DFT results

The reaction [C4H9O3P]H* + MoOCl4 → [C4H9O3P]MoOCl3* + HCl at a full inhibitor layer of butylphosphonic acid (bound by BuPO3H2 + OH* → PC4H10O3* + H2O; 3.4 per nm²) on a-SiO2 with a surface OH coverage of 4.1 per nm² (at a gas pressure of 10 Pa, in a 1.45 nm² simulation cell) was studied in transition-state theory on r2SCAN+rVV10 (remark: not checked against measurements; a chelated product may be lower; an unconfirmed saddle; one patch of a glass that a learned potential made; the slab has a lower form; with estimated vibrations), where its log10(net TOF / s⁻¹) at 250 °C, without competing reactions equals -2.5, its log10(net TOF / s⁻¹) at 400 °C, without competing reactions equals -2.0 and its log10(net TOF / s⁻¹) at 550 °C, without competing reactions equals -1.6.
The reaction Ru(EtCp)2 → C14H17Ru* + H* (by C-H scission; Ru(EtCp)2 = bis(ethylcyclopentadienyl)ruthenium) at a full inhibitor layer of acetic acid (bound by AcOH → C2H3O2* + ½ H2; 7.4 per nm²) on bare W(110) surface (at a gas pressure of 10 Pa, in a 1.48 nm² simulation cell) was studied in transition-state theory on r2SCAN+rVV10 (remark: not checked against measurements; from a constrained structure, not a true saddle; the final products' energy is unknown; the inhibitors move aside, over an unknown barrier; with estimated vibrations), where its log10(net TOF / s⁻¹) at 150 °C, without competing reactions equals -35.7, its log10(net TOF / s⁻¹) at 250 °C, without competing reactions equals -29.2 and its log10(net TOF / s⁻¹) at 350 °C, without competing reactions equals -24.8.
Within transition-state theory on optB88-vdW//r2SCAN+rVV10, the reaction [C11H19O2]* + Hf(NMe2)4 → NMe2* + [C11H19O2]Hf(NMe2)3 (Hf(NMe2)4 = tetrakis(dimethylamido)hafnium) at a full inhibitor layer of 2,2,6,6-tetramethyl-3,5-heptanedione (enol) (bound by Hthd + NH2* → C11H19O2* + NH3; 1.7 per nm²) on NH2/NH-terminated amorphous Si3N4 (4.3 NH2/nm², 4.3 NH/nm²) (at a gas pressure of 10 Pa, in a 1.16 nm² simulation cell) (remark: not checked against measurements; from a constrained structure, not a true saddle; its edge-sharing tetrahedra may be unusually reactive; one patch of a glass that a learned potential made; the final products' energy is unknown; the slab has a lower form; with estimated vibrations) is found to have a log10(net TOF / s⁻¹) at 150 °C, without competing reactions of -81.2, a log10(net TOF / s⁻¹) at 250 °C, without competing reactions of -67.0 and a log10(net TOF / s⁻¹) at 350 °C, without competing reactions of -57.3.
Within transition-state theory on optB88-vdW//r2SCAN+rVV10, the reaction [C2H5O]* + Mo(cht)(CO)3 → [C2H5O]Mo(cht)(CO)2* + CO (Mo(cht)(CO)3 = tricarbonyl(cycloheptatriene)molybdenum) at a full inhibitor layer of ethanol (bound by EtOH + OH* → C2H5O* + H2O; 5.4 per nm²), less one molecule per cell, on a-Al2O3 with a surface OH coverage of 7.2 per nm² (at a gas pressure of 10 Pa, in a 1.11 nm² simulation cell) (remark: not checked against measurements; a spectator ligand has slipped on or left its metal; from a constrained structure, not a true saddle; one patch of a glass that a learned potential made; the slab has a lower form; with estimated vibrations) is found to have a log10(net TOF / s⁻¹) at 150 °C, without competing reactions of -6.0, a log10(net TOF / s⁻¹) at 250 °C, without competing reactions of -5.3 and a log10(net TOF / s⁻¹) at 350 °C, without competing reactions of -4.8.
Within transition-state theory on rev-vdW-DF2//r2SCAN+rVV10, the reaction CoCp(CO)2 → C7H4CoO2* + H* (by C-H scission; CoCp(CO)2 = dicarbonyl(cyclopentadienyl)cobalt) on bare Ru(0001) (1.01 nm² cell, gas at 10 Pa) (remark: this method missed its lab check on sticking probabilities; a lower path may exist; assumes that the H is carried off; with estimated vibrations) is found to have a log10(net TOF / s⁻¹) at 150 °C, without competing reactions of 4.3, a log10(net TOF / s⁻¹) at 250 °C, without competing reactions of 4.2, a log10(net TOF / s⁻¹) at 350 °C, without competing reactions of 4.2 and a log10(net TOF / s⁻¹) at 450 °C, without competing reactions of 4.2.
Within transition-state theory on optB88-vdW//r2SCAN+rVV10, the reaction [CH3S]* + Hf(NMe2)4 → NMe2* + [CH3S]Hf(NMe2)3 (Hf(NMe2)4 = tetrakis(dimethylamido)hafnium) at a full inhibitor layer of methanethiol (bound by MeSH → CH3S* + ½ H2; 6.1 per nm²), less one molecule per cell, on bare Cu(111) surface (at a gas pressure of 10 Pa, in a 1.48 nm² simulation cell) (remark: not checked against measurements; with estimated vibrations) is found to have a log10(net TOF / s⁻¹) at 150 °C, without competing reactions of -9.1, a log10(net TOF / s⁻¹) at 250 °C, without competing reactions of -7.0 and a log10(net TOF / s⁻¹) at 350 °C, without competing reactions of -6.3.
The reaction [C4H9O3P]H* + MoO2Cl2 → [C4H9O3P]MoOCl2(OH)* at a full inhibitor layer of butylphosphonic acid (bound by BuPO3H2 → PC4H10O3* + ½ H2; 5.6 per nm²) on bare TiN(100) (1.78 nm² cell, gas at 10 Pa) was studied in transition-state theory on optB88-vdW//r2SCAN+rVV10 (remark: not checked against measurements; a higher saddle may lie on the way; the product can fall back, so it assumes a further step that takes 1 s; with estimated vibrations), where its log10(net TOF / s⁻¹) at 250 °C, without competing reactions equals -36.4, its log10(net TOF / s⁻¹) at 400 °C, without competing reactions equals -31.7 and its log10(net TOF / s⁻¹) at 550 °C, without competing reactions equals -28.7.
The reaction O-[C6H11]* + MoCl5 → O-MoCl4* + [C6H11]Cl at a full inhibitor layer of 3-hexyne (bound by hexyne + H* → C6H11*; 2.5 per nm²), less one molecule per cell, on amorphous HfO2 with 6.7 OH per nm² (1.19 nm² cell, gas at 10 Pa) was studied in transition-state theory on HSE06-D3(BJ)//r2SCAN+rVV10 (remark: not checked against measurements; one patch of a glass that a learned potential made; with estimated vibrations), where its log10(net TOF / s⁻¹) at 250 °C, without competing reactions equals -11.7, its log10(net TOF / s⁻¹) at 400 °C, without competing reactions equals -6.3 and its log10(net TOF / s⁻¹) at 550 °C, without competing reactions equals -4.5.
The reaction MoO2Cl2 → MoO2Cl* + Cl* at a full inhibitor layer of trimethylamine (bound by NMe3 → C3H8N* + ½ H2; 3.3 per nm²), less one molecule per cell, on bare Mo(110) surface (at a gas pressure of 10 Pa, in a 1.54 nm² simulation cell) was studied in transition-state theory on optB88-vdW//r2SCAN+rVV10 (remark: not checked against measurements; an unconfirmed saddle; its electronic state is in doubt; the product can fall back, so it assumes a further step that takes 1 s; with estimated vibrations), where its log10(net TOF / s⁻¹) at 250 °C, without competing reactions equals 3.6, its log10(net TOF / s⁻¹) at 400 °C, without competing reactions equals 2.9 and its log10(net TOF / s⁻¹) at 550 °C, without competing reactions equals 2.4.
The reaction [C2H3O2]* + Hf(NMe2)4 → NMe2* + [C2H3O2]Hf(NMe2)3* (Hf(NMe2)4 = tetrakis(dimethylamido)hafnium) at a full inhibitor layer of acetic acid (bound by AcOH → C2H3O2* + ½ H2; 6.8 per nm²), less one molecule per cell, on bare Co(0001) (1.47 nm² cell, gas at 10 Pa) was studied in transition-state theory on rev-vdW-DF2//r2SCAN+rVV10 (remark: not checked against measurements; an upper limit; from a constrained structure, not a true saddle; the final products' energy is unknown; the true top may be higher; with estimated vibrations), where its log10(net TOF / s⁻¹) at 150 °C, without competing reactions equals -24.1, its log10(net TOF / s⁻¹) at 250 °C, without competing reactions equals -20.5 and its log10(net TOF / s⁻¹) at 350 °C, without competing reactions equals -18.1.